First-principles data

- CsRbH2Se2 (Pm): MACE-MPA-0 (machine-learned potential) (remark: doubtful: it relaxed to a cell whose proportions differ from the given one's by over 8%) modulus of rigidity (Hill average) 5.19 GPa, isotropic Young's modulus in the Voigt–Reuss–Hill (VRH) scheme 13.67 GPa, ν_H 0.316, longitudinal wave velocity of the polycrystalline aggregate 2.409 km s⁻¹, shear sound speed (polycrystalline) 1.248 km s⁻¹, θ_D from elastic constants 131.8 K
- Sr2Bi2O2S3 (C2/m): MACE-MPA-0 (machine-learned potential) modulus of rigidity (Hill average) 15.28 GPa, isotropic Young's modulus in the Voigt–Reuss–Hill (VRH) scheme 40.15 GPa, ν_H 0.314, longitudinal wave velocity of the polycrystalline aggregate 3.162 km s⁻¹, shear sound speed (polycrystalline) 1.647 km s⁻¹, θ_D from elastic constants 191.2 K
- ordered Ga₀.₈Al₀.₂P₀.₈Sb₀.₂ (Imm2, orthorhombic): MACE-MPA-0 (machine-learned potential) modulus of rigidity (Hill average) 39.12 GPa, isotropic Young's modulus in the Voigt–Reuss–Hill (VRH) scheme 99.79 GPa, ν_H 0.276, empirical Vickers hardness estimate 5.907 GPa, longitudinal wave velocity of the polycrystalline aggregate 5.561 km s⁻¹, shear sound speed (polycrystalline) 3.095 km s⁻¹
- Y2AlInO6 (P21/c): MACE-MPA-0+D3(BJ) (machine-learned potential) modulus of rigidity (Hill average) 84.99 GPa, isotropic Young's modulus in the Voigt–Reuss–Hill (VRH) scheme 220.4 GPa, ν_H 0.296, longitudinal wave velocity of the polycrystalline aggregate 7.052 km s⁻¹, shear sound speed (polycrystalline) 3.793 km s⁻¹, θ_D from elastic constants 555.7 K